Computed values

Crystal, Space group, Case, Method, Work function [eV], expt.
cubic CrGe (201), No. 198, -, DFT-r2SCAN, 4.5, -
Ir2P, Fm-3m, (110) surface, DFT-r2SCAN, 5.0, -
cubic ReW (211), No. 227, -, DFT-r2SCAN, 4.6, -
rhombohedral Mn4PtRh3 (01-18), No. 166, -, DFT-r2SCAN, 4.5, -
rhombohedral CoFe2Mn2 (12-35), No. 166, -, DFT-r2SCAN, 4.0, -
orthorhombic IrRe (011), No. 51, -, DFT-r2SCAN, 5.0, -
monoclinic Ca2CoPd2Si (11-1), No. 12, no spin, DFT-PBEsol, 3.4, -
tetragonal AuGa3PtZn (102), No. 129, -, DFT-r2SCAN, 4.3, -
Ba2Sb2Te3, R-3m, (01-15) surface, r2SCAN+rVV10, 4.0, -
trigonal FeNb2 (02-21), No. 164, -, DFT-r2SCAN, 3.8, -
orthorhombic N2TiV (101), No. 59, -, DFT-r2SCAN, 3.0, -
orthorhombic Fe2MnSn (110), No. 63, -, DFT-r2SCAN, 4.5, -
δ-NTi (100), -, -, DFT-r2SCAN, 2.7, NTi (Fm-3m): work function = 4.6 eV
cubic Co6PtRh (110), No. 225, -, DFT-r2SCAN, 4.6, -
trigonal Al6CuFe2Pd3 (11-20), No. 164, -, DFT-r2SCAN, 4.8, -
orthorhombic GeNi9 (151), No. 65, -, DFT-r2SCAN, 4.9, -